Task: estimate the G0W0@ωB97X-D3(BJ)//ωB97X-D3(BJ) result for gaseous Mo(iPrCp)H (name: hydrido(isopropylcyclopentadienyl)molybdenum) (remark: not checked against measurements; a ground state's spin is unsure).
Answer: IE of occupied level 1, numbered from the top with degenerate levels merged 6.2 eV, IE of occupied level 2, numbered from the top with degenerate levels merged 7.0 eV, IE of occupied level 3, numbered from the top with degenerate levels merged 7.1 eV, IE of occupied level 4, numbered from the top with degenerate levels merged 7.3 eV, IE of occupied level 5, numbered from the top with degenerate levels merged 9.1 eV and IE of occupied level 6, numbered from the top with degenerate levels merged 9.4 eV

Task: estimate the G0W0@ωB97X-D3(BJ)//ωB97X-D3(BJ) result for gaseous LaH (name: lanthanum monohydride) (remark: not checked against measurements; spin-contaminated).
Answer: IE of occupied level 1, numbered from the top with degenerate levels merged 5.6 eV, IE of occupied level 2, numbered from the top with degenerate levels merged 9.2 eV and IE of occupied level 3, numbered from the top with degenerate levels merged 26.2 eV

Q: What does G0W0@ωB97X-D3(BJ)//ωB97X-D3(BJ) give for gaseous TiF4(NCMe) (name: (acetonitrile)tetrafluorotitanium) (remark: not checked against measurements)?
A: The IE of occupied level 1, numbered from the top with degenerate levels merged is 13.7 eV, the IE of occupied level 2, numbered from the top with degenerate levels merged is 13.9 eV, the IE of occupied level 3, numbered from the top with degenerate levels merged is 14.1 eV, the IE of occupied level 4, numbered from the top with degenerate levels merged is 14.3 eV, the IE of occupied level 5, numbered from the top with degenerate levels merged is 14.7 eV and the IE of occupied level 6, numbered from the top with degenerate levels merged is 15.1 eV.

Task: estimate the G0W0@ωB97X-D3(BJ)//ωB97X-D3(BJ) result for gaseous TiCl3(OSiMe3) (name: trichloro(trimethylsiloxo)titanium) (remark: not checked against measurements).
Answer: IE of occupied level 1, numbered from the top with degenerate levels merged 11.2 eV, IE of occupied level 2, numbered from the top with degenerate levels merged 11.4 eV, IE of occupied level 3, numbered from the top with degenerate levels merged 11.8 eV, IE of occupied level 4, numbered from the top with degenerate levels merged 12.5 eV, IE of occupied level 5, numbered from the top with degenerate levels merged 13.0 eV and IE of occupied level 6, numbered from the top with degenerate levels merged 13.4 eV

Q: What does G0W0@ωB97X-D3(BJ)//ωB97X-D3(BJ) give for gaseous HfCp(NH2)2 (name: diamido(cyclopentadienyl)hafnium) (remark: not checked against measurements)?
A: The IE of occupied level 1, numbered from the top with degenerate levels merged is 5.7 eV, the IE of occupied level 2, numbered from the top with degenerate levels merged is 9.0 eV, the IE of occupied level 3, numbered from the top with degenerate levels merged is 9.2 eV, the IE of occupied level 4, numbered from the top with degenerate levels merged is 9.2 eV, the IE of occupied level 5, numbered from the top with degenerate levels merged is 12.3 eV and the IE of occupied level 6, numbered from the top with degenerate levels merged is 13.1 eV.

Task: estimate the G0W0@ωB97X-D3(BJ)//ωB97X-D3(BJ) result for gaseous CCl3I (name: trichloroiodomethane).
Answer: IE of occupied level 1, numbered from the top with degenerate levels merged 10.2 eV, IE of occupied level 2, numbered from the top with degenerate levels merged 11.6 eV, IE of occupied level 3, numbered from the top with degenerate levels merged 12.2 eV, IE of occupied level 4, numbered from the top with degenerate levels merged 13.1 eV, IE of occupied level 5, numbered from the top with degenerate levels merged 15.7 eV and IE of occupied level 6, numbered from the top with degenerate levels merged 16.4 eV

Q: What does G0W0@ωB97X-D3(BJ)//ωB97X-D3(BJ) give for gaseous BH(NMe3) (name: hydrido(trimethylamine)boron) (remark: a ground state's spin is unsure)?
A: The IE of occupied level 1, numbered from the top with degenerate levels merged is 6.2 eV, the IE of occupied level 2, numbered from the top with degenerate levels merged is 11.6 eV, the IE of occupied level 3, numbered from the top with degenerate levels merged is 14.1 eV, the IE of occupied level 4, numbered from the top with degenerate levels merged is 14.3 eV, the IE of occupied level 5, numbered from the top with degenerate levels merged is 14.4 eV and the IE of occupied level 6, numbered from the top with degenerate levels merged is 15.3 eV.

Task: estimate the G0W0@ωB97X-D3(BJ)//ωB97X-D3(BJ) result for gaseous Ga(NCO) (name: (isocyanato)gallium).
Answer: IE of occupied level 1, numbered from the top with degenerate levels merged 10.3 eV

Q: What does G0W0@ωB97X-D3(BJ)//ωB97X-D3(BJ) give for gaseous BMe(OEt) (name: ethoxo(methyl)boron) (remark: not checked against measurements)?
A: The IE of occupied level 1, numbered from the top with degenerate levels merged is 7.5 eV, the IE of occupied level 2, numbered from the top with degenerate levels merged is 11.8 eV, the IE of occupied level 3, numbered from the top with degenerate levels merged is 12.3 eV, the IE of occupied level 4, numbered from the top with degenerate levels merged is 12.5 eV, the IE of occupied level 5, numbered from the top with degenerate levels merged is 12.8 eV and the IE of occupied level 6, numbered from the top with degenerate levels merged is 13.1 eV.

Q: What does G0W0@ωB97X-D3(BJ)//ωB97X-D3(BJ) give for gaseous Co(NMe2) (name: (dimethylamido)cobalt) (remark: not checked against measurements; a ground state's spin is unsure; spin-contaminated)?
A: The IE of occupied level 1, numbered from the top with degenerate levels merged is 6.8 eV, the IE of occupied level 2, numbered from the top with degenerate levels merged is 7.4 eV, the IE of occupied level 3, numbered from the top with degenerate levels merged is 7.7 eV, the IE of occupied level 4, numbered from the top with degenerate levels merged is 8.0 eV, the IE of occupied level 5, numbered from the top with degenerate levels merged is 8.3 eV and the IE of occupied level 6, numbered from the top with degenerate levels merged is 8.6 eV.

Q: What does G0W0@ωB97X-D3(BJ)//ωB97X-D3(BJ) give for gaseous VH3 (name: vanadium trihydride) (remark: not checked against measurements)?
A: The IE of occupied level 1, numbered from the top with degenerate levels merged is 10.0 eV, the IE of occupied level 2, numbered from the top with degenerate levels merged is 10.7 eV, the IE of occupied level 3, numbered from the top with degenerate levels merged is 10.9 eV, the IE of occupied level 4, numbered from the top with degenerate levels merged is 11.9 eV and the IE of occupied level 5, numbered from the top with degenerate levels merged is 12.0 eV.

Q: What does G0W0@ωB97X-D3(BJ)//ωB97X-D3(BJ) give for gaseous ReO2 (name: rhenium dioxide) (remark: not checked against measurements)?
A: The IE of occupied level 1, numbered from the top with degenerate levels merged is 9.8 eV, the IE of occupied level 2, numbered from the top with degenerate levels merged is 10.4 eV, the IE of occupied level 3, numbered from the top with degenerate levels merged is 11.2 eV, the IE of occupied level 4, numbered from the top with degenerate levels merged is 11.9 eV, the IE of occupied level 5, numbered from the top with degenerate levels merged is 12.6 eV and the IE of occupied level 6, numbered from the top with degenerate levels merged is 13.4 eV.

Task: estimate the G0W0@ωB97X-D3(BJ)//ωB97X-D3(BJ) result for gaseous MoCp2(OMe) (name: bis(cyclopentadienyl)(methoxo)molybdenum) (remark: not checked against measurements).
Answer: IE of occupied level 1, numbered from the top with degenerate levels merged 6.0 eV, IE of occupied level 2, numbered from the top with degenerate levels merged 6.1 eV, IE of occupied level 3, numbered from the top with degenerate levels merged 6.4 eV, IE of occupied level 4, numbered from the top with degenerate levels merged 8.0 eV, IE of occupied level 5, numbered from the top with degenerate levels merged 9.0 eV and IE of occupied level 6, numbered from the top with degenerate levels merged 9.1 eV

Task: estimate the G0W0@ωB97X-D3(BJ)//ωB97X-D3(BJ) result for gaseous Si(NH3) (name: amminesilicon) (remark: not checked against measurements).
Answer: IE of occupied level 1, numbered from the top with degenerate levels merged 6.6 eV, IE of occupied level 2, numbered from the top with degenerate levels merged 9.8 eV, IE of occupied level 3, numbered from the top with degenerate levels merged 11.4 eV, IE of occupied level 4, numbered from the top with degenerate levels merged 15.3 eV, IE of occupied level 5, numbered from the top with degenerate levels merged 15.9 eV and IE of occupied level 6, numbered from the top with degenerate levels merged 18.7 eV

Q: What does G0W0@ωB97X-D3(BJ)//ωB97X-D3(BJ) give for gaseous NO (name: nitric oxide) (remark: not checked against measurements)?
A: The IE of occupied level 1, numbered from the top with degenerate levels merged is 9.7 eV, the IE of occupied level 2, numbered from the top with degenerate levels merged is 16.7 eV, the IE of occupied level 3, numbered from the top with degenerate levels merged is 16.8 eV, the IE of occupied level 4, numbered from the top with degenerate levels merged is 17.6 eV, the IE of occupied level 5, numbered from the top with degenerate levels merged is 18.0 eV and the IE of occupied level 6, numbered from the top with degenerate levels merged is 18.7 eV.

Q: What does G0W0@ωB97X-D3(BJ)//ωB97X-D3(BJ) give for gaseous HfF4(thf) (name: tetrafluoro(tetrahydrofuran)hafnium) (remark: not checked against measurements)?
A: The IE of occupied level 1, numbered from the top with degenerate levels merged is 11.7 eV, the IE of occupied level 2, numbered from the top with degenerate levels merged is 13.2 eV, the IE of occupied level 3, numbered from the top with degenerate levels merged is 13.3 eV, the IE of occupied level 4, numbered from the top with degenerate levels merged is 13.6 eV, the IE of occupied level 5, numbered from the top with degenerate levels merged is 13.8 eV and the IE of occupied level 6, numbered from the top with degenerate levels merged is 13.9 eV.